Crystal; Symmetry; experiment; Functional; Result
AlPO4; Cmcm; AlPO4 (P3121): density 2.57 g/cm³ (printed as specific gravity); DFT-r2SCAN; "density 3.50 g/cm³; energy above competing phases 55 meV/atom; cohesive energy 5.86 eV/atom"
ZnIn2Te4; I-4; density 5.83 g/cm³ (defect chalcopyrite); DFT-r2SCAN; "density 5.56 g/cm³; energy above competing phases -23 meV/atom; cohesive energy 2.70 eV/atom"
K2LiLuCl6; Fm-3m; -; r2SCAN+rVV10; "density 3.06 g/cm³; energy above competing phases 22 meV/atom; cohesive energy 4.01 eV/atom"
Rb2K2NiH4; I4/mmm; -; r2SCAN+rVV10; "density 2.62 g/cm³; energy above competing phases 132 meV/atom; cohesive energy 2.10 eV/atom"
Li2Fe2(SO4)2F3; P1; -; r2SCAN+U; "density 2.94 g/cm³; energy above competing phases 41 meV/atom"
MgPdF6; P21/c; MgPdF6 (LiSbF6 type, R-3): density 4.21 g/cm³ (X-ray); r2SCAN+rVV10; "density 4.09 g/cm³; energy above competing phases 52 meV/atom; cohesive energy 3.78 eV/atom"
KCu3O4; P4/mmm; -; r2SCAN+rVV10; density 4.42 g/cm³
MnGa2O4; Imma; -; r2SCAN+U; "density 5.74 g/cm³; energy above competing phases 66 meV/atom"
KCd4As3; R-3m; -; DFT-r2SCAN; "density 5.60 g/cm³; energy above competing phases -26 meV/atom; cohesive energy 2.07 eV/atom; states at Fermi level 0.01 per eV per atom"
Tl2Pb(SeO4)2; R-3m; -; r2SCAN+rVV10; "density 7.21 g/cm³; energy above competing phases -16 meV/atom; cohesive energy 3.79 eV/atom"
HgPdS2; C2/m; -; DFT-r2SCAN; "density 7.03 g/cm³; energy above competing phases 20 meV/atom; cohesive energy 2.95 eV/atom"
Ir3Sb2Te4; P21/c; -; r2SCAN+rVV10; "density 10.89 g/cm³; energy above competing phases 56 meV/atom; cohesive energy 4.65 eV/atom; states at Fermi level 0.46 per eV per atom"
RbTaS3; P63mc; -; DFT-r2SCAN; "density 4.48 g/cm³; energy above competing phases 23 meV/atom; cohesive energy 4.80 eV/atom"
V2CrSi3B3; Cmcm; -; DFT-PBE; "density 5.02 g/cm³; energy above competing phases 15 meV/atom; cohesive energy 5.82 eV/atom; states at Fermi level 0.34 per eV per atom"
LaSnI; P-3m1; -; r2SCAN+rVV10; "density 5.74 g/cm³; cohesive energy 4.20 eV/atom; states at Fermi level 0.374 per eV per atom"
Li2DyPb; Fm-3m; -; DFT-r2SCAN; "density 7.93 g/cm³; energy above competing phases 147 meV/atom; states at Fermi level 0.37 per eV per atom"